Q: What does transition-state theory on PBEsol give for a single Co adatom on one layer of pseudomorphic Co on Cu(111) (remark: not checked against measurements; the added element's arrangement is assumed)?
A: The jump rate per path along the easiest diffusion direction at 25 °C is 2.1e+10 s⁻¹ and the jump rate per path along the easiest diffusion direction at 100 °C is 5.7e+10 s⁻¹.